Calculated properties

compound & space group & case & functional & volume [A^3/atom] \\
\hline
Ag2 Pd1 Ti1 & Pmmn, No. 59 & - & r2SCAN meta-GGA & 16.1 \\
Ag1 Au1 Ge1 Te4 Zn1 & I-4, No. 82 & - & r2SCAN meta-GGA & 30.2 \\
Cd4MgSe4Te & Imm2 & - & PET-OMat-S (machine-learned potential) & 30.6 \\
Ge2 Si1 & Imm2, No. 44 & -3% uniaxial strain along [001] & Tersoff (force field) & 21.4 \\